Simulation summary

## V$_4$GaSi (P4/mmm, No. 123)
r2SCAN results
reflectance at 589 nm: 53.94 %
RI at 589 nm: 3.965
imaginary part of the refractive index at 589 nm: 3.127
RI at 193 nm: 1.753
imaginary part of the refractive index at 193 nm: 2.061

## Cu$_2$Ga$_2$Sn (P$\bar{3}$m1, No. 164)
PBEsol results
N(E) within ~0.2 eV of E$_F$: 0.335 states/eV per atom

## ZnTl$_3$AsSe$_4$ (P1, No. 1), biaxially strained by +1% in the (001) plane
r2SCAN results
theoretical E$_g$^dir: 0.358 eV

## ScMnO$_3$ (P2$_1$/c, No. 14)
r2SCAN results
remark: not the ground state
largest atomic spin magnetic moment: 3.740 μB
measured: ScMnO3 (hexagonal YMnO3 type, P63cm): ordered moment = 4 μB (for Mn, approximate, neutron diffraction)

## CaLiGa$_3$ (I$\bar{4}$m2, No. 119), [100] axis strained by -4.5%, remaining dimensions unchanged
PBEsol results
N(E) within ~0.2 eV of E$_F$: 0.353 states/eV per atom
strain energy: 11.33 meV atom⁻¹
uniaxial stress (+ tensile, − compressive): -4.216 GPa

## krypton (Fm$\bar{3}$m, No. 225), under an applied pressure of 8 GPa
mBEEF results
remark: doubtful
direction-averaged hole mass m$_h$ (harmonic mean): 1.087 m₀

## Mg$_6$Te$_5$Se (C2/m, No. 12)
SevenNet-0 (machine-learned potential) results
cell volume per atom: 25.7 Å³ per atom

## Co$_3$PtNi$_4$ (Cm, No. 8)
HISS results
theoretical bandgap: 0.00 eV

## WC-type molybdenum monocarbide
LDA results
N(E) within ~0.2 eV of E$_F$: 0.217 states/eV per atom
Fermi-surface average of v$_F$: 5.571 10⁵ m/s

## HfMoWN$_3$ (Imm2, No. 44), under an applied pressure of 2.5 GPa
PET-OMat-S (machine-learned potential) results
cell volume per atom: 11.2 Å³ per atom

## La$_2$Y$_3$LuO$_9$ (P3m1, No. 156)
HSE06 results
theoretical bandgap: 5.56 eV

## BeCdHgSe3 (P3m1), on the lattice of BeCdHgS3
mTASK results
theoretical E$_g$^dir: 1.725 eV